bare WC(0001), W-terminated, inhibitor layer of (dimethylamino)trimethylsilane (bound by SiMe3(NMe2) → SiC4H12N* + CH3*), 0.88 nm² cell
functional: rev-vdW-DF2//r²SCAN+rVV10
remark: r2SCAN+rVV10 missed its lab check on layers' densities and losses; another form of the layer is likelier; sensitive to the site; this form may be reached only by further steps
ΔE_rxn per added molecule, 0 → 1.1 nm⁻²: -3.17 eV